Computed values

Zn<sub>4</sub>CoS<sub>5</sub> (I-4, No. 82); DFT (r2SCAN); shear modulus: 35 GPa; Young's modulus: 92 GPa